When an O atom (bonded to 2 In, 1 Ga and 1 Zn; 2.70 Å from the defect) at interstitial H (charge -1; as H on metal; nearest metals Zn at 1.7 Å, In at 1.8 Å, Ga at 3.0 Å, Zn at 3.0 Å and Ga at 3.5 Å) in melt-quenched amorphous InGaZnO4 (quench rate 270 K/ps) is calculated with HSE06 on r2SCAN geometries (remark: such values missed their lab check; a learned potential made the glass; usually not the lowest form at this charge), the C_Q(¹⁷O) is -3.28 MHz.